First-principles data

compound; symmetry; functional; result; observed
Sc5C2S3; R-3m, No. 166; r2SCAN; "density 3.64 g/cm³; formation energy with respect to competing phases 21 meV per atom; cohesive energy of the solid 6.09 eV per atom; electronic density of states at the Fermi level N(EF) 0.19 per eV per atom"; -
Sc2Cu2Ba4O9; Fmmm, No. 69; r2SCAN+U; "density 5.54 g/cm³; formation energy with respect to competing phases 6 meV per atom"; -
Al8Cu3Pd; Pm-3m, No. 221; r2SCAN; "density 4.42 g/cm³; formation energy with respect to competing phases 3 meV per atom; cohesive energy of the solid 4.03 eV per atom; electronic density of states at the Fermi level N(EF) 0.29 per eV per atom"; -
NaGe3P3; Pmc21; r2SCAN+rVV10; "density 3.50 g/cm³; formation energy with respect to competing phases 27 meV per atom; cohesive energy of the solid 3.61 eV per atom"; -
Sr3C6F5; P-6m2; r2SCAN; "density 4.20 g/cm³; cohesive energy of the solid 6.21 eV per atom; electronic density of states at the Fermi level N(EF) 0.122 per eV per atom"; -
CoZn2O3; Imm2, No. 44; r2SCAN; "density 5.59 g/cm³; formation energy with respect to competing phases 54 meV per atom; cohesive energy of the solid 4.14 eV per atom"; -
La2AsCl2; R-3m, No. 166; LDA; "density 5.04 g/cm³; formation energy with respect to competing phases 25 meV per atom; electronic density of states at the Fermi level N(EF) 0.34 per eV per atom"; -
TiNb2WO8; C2/m; optB86b-vdW; "density 6.64 g/cm³; electronic density of states at the Fermi level N(EF) 0.55 per eV per atom"; -
SnSiSe4; I-42m, No. 121; r2SCAN+rVV10; "density 4.69 g/cm³; formation energy with respect to competing phases 56 meV per atom; cohesive energy of the solid 3.60 eV per atom"; -
Si17C18; Cm, No. 8; r2SCAN; "density 3.23 g/cm³; formation energy with respect to competing phases 46 meV per atom; cohesive energy of the solid 6.43 eV per atom"; -
W6AlO15F6; R-3, No. 148; r2SCAN; "density 6.40 g/cm³; formation energy with respect to competing phases -13 meV per atom; cohesive energy of the solid 6.16 eV per atom; electronic density of states at the Fermi level N(EF) 0.16 per eV per atom"; -
MoSnLiF6; P-31c, No. 163; r2SCAN+U; "density 4.34 g/cm³; formation energy with respect to competing phases 41 meV per atom"; -
GaS; R3m; r2SCAN; "density 3.75 g/cm³; formation energy with respect to competing phases -94 meV per atom; cohesive energy of the solid 3.67 eV per atom"; GaS (hexagonal, P63/mmc): density 3.75 g/cm³
IrYN2; R-3m, No. 166; r2SCAN; "density 11.09 g/cm³; formation energy with respect to competing phases 190 meV per atom; cohesive energy of the solid 6.00 eV per atom"; -
SnAs; P6_3/mmc, No. 194; r2SCAN+rVV10; "density 5.49 g/cm³; formation energy with respect to competing phases 35 meV per atom; cohesive energy of the solid 3.32 eV per atom"; -
FeNaH3; Pm-3m, No. 221; r2SCAN; "density 3.59 g/cm³; cohesive energy of the solid 2.54 eV per atom"; -